crystal  symmetry  case  method  remark  result
LiAuP2  C2/m  (010) surface, 4.8 Å film  TM  -  valence band maximum below the vacuum level 4.60 eV
Ga$_{4}$BAs$_{4}$Sb  R3m, rhombohedral  V$_{As}^{0}$ center (site 1 of 4), 40-atom cell, μ$_{i}$ = μ$_{i}$(pure element)  DFT-LDA  doubtful: it includes the strain energy of another functional's geometry  E$_{f}$ 1.45 eV